H2Se adsorbed on bare Mo(110), coverage 0.89 per nm², intact by r²SCAN+rVV10 (remark: at best metastable, as a reacted form is lower in r2SCAN+rVV10) → shortest bond from adsorbate Se to surface Mo 2.59 Å, largest change in Se-H bond length on adsorption 0.032 Å